{"compound": "uncovered monoclinic HfO2 (-111)", "system": "etch step PF3(g) → F (on 1 Hf) + PF2 (on 2 Hf and 1 O) (PF3 breaking its P-F bond), 1.31 nm² cell", "method": "r2SCAN+rVV10", "remark": "the saddle covers only a later part of the step", "zero-point correction to the transition-state energy (relative to the separated reactants) [eV]": 0.02}